Calculated properties

H2* on Mo(110)
functional: detailed balance with unit sticking on rev-vdW-DF2
remark: this method missed its lab check on binding energies
log₁₀ of the desorption rate coefficient in s⁻¹ at 200 °C: 10.5
log₁₀ of the desorption rate coefficient in s⁻¹ at 300 °C: 11.1
log₁₀ of the desorption rate coefficient in s⁻¹ at 400 °C: 11.6